First-principles data

Ti-site Hf (Hf<sub>Ti</sub>) in Zr<sub>3</sub>Ti<sub>3</sub>GaSb<sub>2</sub> (space group P-62m, no. 189) (x_Hf = 16.7%) was studied in DFT-PBEsol, where its D(E) averaged from about 0.4 eV below to about 0.4 eV above E<sub>F</sub> equals 0.584 states/eV per atom. Within rev-vdW-DF2, neutral Ir on the Ca site (Ir<sub>Ca</sub>) in CaIr<sub>4</sub>Si<sub>2</sub> (space group P4<sub>2</sub>/mnm, no. 136) (28-atom supercell) is found to have a D(E) averaged from about 0.4 eV below to about 0.4 eV above E<sub>F</sub> of 0.715 states/eV per atom. Within DFT-PBEsol, Re substituting for Ga in wurtzite GaP (space group P63mc) (5.56% Re) is found to have a calculated E<sub>gap</sub> (HOMO-LUMO) of 0.124 eV. N substituting for Se (site 1 of 2) in NbSe2 (space group P63/mmc) (3.12% N) was studied in rVV10 (remark: doubtful: the cells may differ in a second way, such as a distortion that only some of them made, so their differences needn't come from the stated change), where its D(E) averaged from about 0.4 eV below to about 0.4 eV above E<sub>F</sub> equals 0.612 states/eV per atom. Li6Ac2As3P (space group Cm) was studied in DFT-PBEsol (remark: doubtful), where its electron effective mass m* equals 0.25 m0. Ge-site Al (Al<sub>Ge</sub>) in CdGePAs (space group C2, no. 5) (substituted fraction x = 1/10) was studied in DFT-r2SCAN, where its a-axis lattice constant equals 8.281 Å, its lattice constant b equals 11.10 Å, its unit-cell edge length c equals 5.812 Å, its average of the 4 shortest interatomic distances from the doping site equals 2.402 Å and its per-atom volume change ΔV/V<sub>0</sub> equals -0.026 %. Within DFT-r2SCAN, Sb-site Pb (Pb<sub>Sb</sub>) in Zr<sub>6</sub>VSb<sub>2</sub> (space group P31m, no. 157) (substituted fraction x = 1/6) is found to have a D(E) averaged from about 0.4 eV below to about 0.4 eV above E<sub>F</sub> of 0.822 states/eV per atom. Within GAM, the (100) surface of AuAg8 (space group I4/mmm) (4.3 Å film) (remark: doubtful) is found to have a D(E) averaged from about 0.2 eV below to about 0.2 eV above E<sub>F</sub> of 0.285 states/eV per atom. Within r2SCAN+SOC, the Ca<sub>6</sub>PdAu<sub>5</sub>(010) surface (space group Cmmm, no. 65) (7.5-Å-thick slab) (remark: doubtful: it includes the strain energy of another functional's geometry) is found to have a γ<sub>surf</sub> of 0.71 J m⁻². Se-site Ir (Ir<sub>Se</sub>) (site 3 of 3) in zirconium triselenide (space group P2<sub>1</sub>/m, no. 11) (substituted fraction x = 1/24) was studied in HSE06+D3(BJ), where its D(E) averaged from about 0.4 eV below to about 0.4 eV above E<sub>F</sub> equals 0.015 states/eV per atom, its net magnetic moment of the simulation cell (spin only) equals 1 μ_B and its maximum spin magnetic moment on a single atom equals 0.844 μ_B. RbCuMnTeS (space group C222<sub>1</sub>, no. 20) was studied in DFT-HSE06 (remark: not the ground state), where its average volume per atom equals 26.7 Å³ per atom. Within r2SCAN+D3(BJ), a sheet of Pt4S2Se3Te3 (space group Cm) (2 layers) is found to have an average nearest-neighbor distance of 2.510 Å, a height difference Δz between the highest and lowest atoms of 18.61 Å and an average interlayer distance d of 10.55 Å. A neutral Ni vacancy in FeNiAu2 (space group P4mm) (32-atom cell) was studied in DFT-PBEsol, where its avg. 1NN radial relaxation around the defect (+ outward, − inward) equals -0.037 Å and its maximum atomic displacement in the host lattice equals 0.108 Å. Within HISS, a two-dimensional crystal of Cu<sub>2</sub>ZrS<sub>3</sub> (space group P2<sub>1</sub>/m, no. 11) (1-layer) is found to have an electron affinity χ of 4.37 eV. platinum (space group I4/mmm, no. 139) was studied in r2SCAN+SOC, where its D(E) averaged from about 0.4 eV below to about 0.4 eV above E<sub>F</sub> equals 1.032 states/eV per atom. NaLuPo<sub>2</sub> (space group R-3m, no. 166) was studied in DFT-HSE06, where its calculated band gap equals 1.74 eV.